{"compound": "a-In–Ga–Zn–O with cation ratio In:Ga:Zn = 1:4:1", "system": "102 O atoms, pristine structure from quench run 4", "method": "r2SCAN", "remark": "not checked against measurements; a learned potential made the glass", "average initial-state O 1s binding energy shift of the 8 atoms coordinated by 1 In, 2 Ga and 1 Zn relative to the overall O average [eV]": 0.24, "average initial-state O 1s binding energy shift of the 4 atoms coordinated by 1 In, 1 Ga and 1 Zn relative to the overall O average [eV]": -0.43}